We ran GGA-PBEsol on Cr migration by the interstitial mechanism in cubic BAs (F-43m) (path: the lowest for long-range travel, charge +1) (remark: not checked against measurements) and found that its barrier height for migration is 1.77 eV, its ΔVm (> 0 if the migration barrier rises under compression) is 5.5 Å^3, its rate of change of the diffusion barrier with equibiaxial tensile strain in the (001) plane is -71 meV/%, its smallest signed change in migration barrier per unit tensile strain over all orientations, uniaxial stress along [110] is -70 meV/% and its largest (most positive) strain coefficient of the migration energy among orientations, under uniaxial tension along [110] is 0 meV/%. We ran r2SCAN+rVV10 on W(CO)6 adsorbed on the clean Cu(100) surface (molecular adsorption, coverage 0.99 nm⁻²) (remark: at best metastable, as a reacted form is lower in r2SCAN+rVV10) and found that its deformation energy of the surface is 0.00 eV, its E_def(adsorbate) is 0.02 eV, its E_int between the deformed adsorbate and surface is -0.51 eV and its non-local van der Waals contribution to the adsorption energy is -0.40 eV. We ran r²SCAN on GaSb (F-43m) with 6.25% of the Sb atoms replaced by Te (1.1×10²¹ cm⁻³) (periodic dopant array, charge state q = 0, cell fixed to the undoped r2SCAN+rVV10 lattice, no SOC) (remark: not checked against measurements) and found that its CBM-referenced L-valley energy of the dopant-free host is 0.195 eV, its dopant-induced change in the L-valley offset from the conduction band edge is 0.041 eV, its energy separation of the Δ valley at 0.81 ΓX from the conduction band edge in the undoped material is 0.559 eV and its change with doping in the height above the conduction band edge of the valley lying 0.81 of the way from Γ to X is 0.050 eV. We ran r2SCAN+rVV10 on the reaction N-H* + N-InMe2* → (N)2InMe* + CH4 (later ligand exchange; following N-H* + InMe3 → N-InMe2* + CH4; the grafted In is bonded to one N and two NH2 of the surface) on β-phase Si3N4(0001) at coverages of 6.0 NH2 nm⁻² and 6.0 NH nm⁻² (1.50 nm² surface cell) (remark: not checked against measurements) and found that its ΔE_rxn (to separated products) is -0.20 eV, its ΔE_rxn to the adsorbed products, prior to product desorption is -0.35 eV and its ΔE_des (gaseous product) is 0.15 eV. When an O atom (bonded to 3 Ga; 2.56 Å from the defect) at an O vacancy (charge +2; the missing O was bonded to 2 Ga and 1 Zn; nearest metals Ga at 2.1 Å, Ga at 2.4 Å, Ga at 2.8 Å, Ga at 3.0 Å and Zn at 3.2 Å) in In-Ga-Zn oxide (amorphous, 1:4:1 metal atomic ratio) is calculated with HSE06 on r2SCAN geometries (remark: such values missed their lab check; a learned potential made the glass), the electric quadrupole coupling constant C_Q of the O-17 nucleus is 6.45 MHz. We ran ωB97M-V//r2SCAN+rVV10 on the ligand transfer O* + Hacnac → O-H* + acnac* (acnac = 4-iminopent-2-en-2-olate), which hands acnac to a top Mg atom (originally bonded to 5 O) on unpassivated MgO(100) surface (surface unit cell of 1.41 nm²) (remark: not checked against measurements; the ligand ends on another atom) and found that its ΔE‡ relative to the adsorbed state is 0.49 eV, its saddle-point energy relative to the separated reactants is -0.67 eV, its barrier height for the reverse reaction is 0.19 eV and its overall barrier (largest rise from any state to a later one) is 0.49 eV. We ran r2SCAN+rVV10 on the reaction O-H* + SiMe2(OMe)2 → O-SiMe2(OMe)* + MeOH (first ligand exchange) on hydroxylated α-cristobalite SiO2(101) (single silanols, 4.9 OH/nm²) (1.63 nm² surface cell) and found that its H-O distance at the transition state (a bond that the reaction forms, shorter of two) is 1.19 Å, its H-O distance at the transition state (a bond that the reaction forms, longer of two) is 1.38 Å, its TS bond length of the new Si-O bond is 1.72 Å, its interatomic O-H distance at the TS for the shorter of two bonds that break is 1.08 Å, its transition-state O-H bond length, longer of the two bonds broken is 1.21 Å and its saddle-point distance R(Si···O) of the bond broken in the reaction is 1.85 Å. We ran HSE06-D3(BJ)//r2SCAN+rVV10 on the reaction PH2* → PH* + H* (decomposition of an adsorbed fragment; the group's H moves to a surface As atom that is three or more bonds from its site) at two bonded surface atoms (In-PH2 and As-H) on otherwise clean InAs(110) surface (surface cell area 1.57 nm²) (remark: not checked against measurements; the surface rearranged as it relaxed) and found that its reaction energy (negative = exothermic) is 1.21 eV.